Compound & Space group & Case & Functional & Remark & Result \\
\hline
CmO2 & Fm-3m & Y substituting for Cm, 1 in 8 & DFT-PBEsol & doubtful & density of electronic states g(E) within roughly 0.4 eV on either side of the Fermi level 0.610 states/eV per atom; spin polarization near the Fermi level 100 % \\
SnZnS2 & P63mc & sheet, 1 layer & rVV10 & doubtful & CBM depth below vacuum 3.3 eV \\